We ran r²SCAN on HSE06 geometries on the Sb_Sn–V_Sn center in cassiterite (stannic oxide) (charge -2, spin 1/2, about C1 symmetry, nucleus: Sn with 6 O at 2.06 to 2.07 Å, 3.56 Å from the atom with the most spin) (remark: not fully relaxed; the isotropic part lacks core polarization) and found that its isotropic ¹¹⁹Sn hyperfine coupling constant A_iso is 35.1 MHz and its axial component b of the tin-119 hyperfine tensor (A∥ = A_iso + 2b) is -1.04 MHz.